Within r²SCAN, orthorhombic Cu₃ScY (space group Cmcm) is found to have a N(EF) of 0.68 per eV per atom.

Within r²SCAN+rVV10, Y8As3TeSe4 (space group R-3m) is found to have a N(EF) of 0.30 per eV per atom.